formula; space group; case; method; remark; result
unfunctionalized NiAl(110); -; ordered monolayer of the phosphonic acid C18H39O3P (R-PO(OH)2 → RPO3H* + ½ H2, R = octadecyl), areal density 3.46 nm⁻², 2-molecule supercell; r2SCAN+rVV10 on rev-vdW-DF2 geometries; not checked against measurements; "grafting energy per molecule from the vapour onto the ungrafted surface (favourable when negative) -3.67 eV; WF of the uncoated surface 4.88 eV"
adsorbate-free Cu(110); -; "band of the rock of CH3 bonded to N (the 3rd highest in wavenumber of 4 such; one mode per cell) at the reacting site after the step SiMe3(NMe2) → SiMe3* + NMe2*, cell area 1.1 nm²"; rev-vdW-DF2; "not checked against measurements; the product may have lower forms"; out-of-plane IR intensity per cell 0.0 km/mol
p(2×2) asymmetric-dimer phase of clean Si0.5Ge0.5(100); -; "surface Si atom (bonded to 3 Ge, and to Cl of the adsorbate; 0.5 Å below the adsorbate-free surface's top heavy atom) beside reacted SiH2Cl2 (split into ClH2Si (on Ge) and Cl (on Si)), areal coverage of 0.82 per square nanometer"; r2SCAN+rVV10; "one random arrangement of the alloy; other products may be lower"; "smallest bonded Si–Ge distance 2.39 Å; maximum Si–Ge bond length 2.45 Å; interatomic distance of the Si-Cl bond (substrate to adsorbate) 2.09 Å"
C; Fd-3m; W on C's site, charge -1, 1 unpaired electron, no free-carrier scattering; PBEsol (partly with r2SCAN force constants) + T-matrix and Boltzmann transport; "the same calculation in r2SCAN missed its lab check on dopants that give free carriers; leaves out scattering by the defect's spin or reorientation; rough, as it's largely extrapolated to long waves; rough, as its electronic state depends on the k-points; rough, as its distortion may be an artifact of one k-point; the force constants are rough; sensitive to a small gap between the defect's levels"; phonon thermal conductivity at 300 K and a defect density of 1 × 10²¹ cm⁻³ 66.7 W/mK
zinc(II) oxide; -; F–Sn complex (FO–SnZn), ground-state structure at each charge state q; HSE06; not checked against measurements; "ΔV_rel (q = +1, EF = EV) 12.3 Å3; relaxation volume in charge state +1 with the Fermi level at the conduction band minimum 14.9 Å3; change in formation energy per unit tensile biaxial strain in the (001) plane for charge state +1 with the Fermi level at the valence band maximum -157 meV/%; strain derivative of the defect formation energy for uniaxial stress along [100] (tensile strain positive), charge state +1, EF at the VBM, minimum over defect orientations -56 meV/%; max. dE_f/dε over orientations (uniaxial stress ∥ [100], tensile ε > 0, q = +1, EF = E_VBM) -20 meV/%"
amorphous In-Ga-Zn oxide (In:Ga:Zn = 4:1:1); -; "O atom (neighbours Ga at 1.89 Å (which has 4 O), Ga at 1.97 Å (4 O), Zn at 2.10 Å (4 O), In at 2.19 Å (5 O); 2.48 Å from the defect) at an O vacancy holding one H (charge -1; as H on metal; the missing O was bonded to 2 In, 1 Ga and 1 Zn; nearest metals Zn at 2.0 Å, In at 2.2 Å, In at 2.3 Å, Ga at 2.5 Å and Ga at 3.3 Å)"; HSE06 on r2SCAN geometries; "such values missed their lab check; a learned potential made the glass; it may ionize in a larger cell; metals trap two of the electrons, and in HSE06 such forms are almost never as stable as charge +1"; "oxygen-17 quadrupolar coupling C_Q 2.76 MHz; quadrupolar asymmetry parameter ηQ 0.44"
4H-SiC; P63mc; Al on Si's site next to a vacancy of Si, on the hexagonal site of Si and the quasi-cubic site of Si, net spin 2 μB at charge -1 and 3 μB at charge -2; HISS; "the same atoms are lower as another defect; the spin is unsure; may be a broken-symmetry spin state; the pair isn't bound at some charges; such values missed their lab check"; "emission bandwidth at 0 K for electron capture by a center of charge -1 0.33 eV; emission FWHM at 0 K for hole capture in charge state -2 0.34 eV"
one Ir-for-Si substitution 4.4 Å deep in tetragonal MoSi2(112) with Si termination; -; -; rev-vdW-DF2; this method missed its lab check on pure metals; substitution energy of Ir for Si relative to bulk Ir and bulk Si 2.62 eV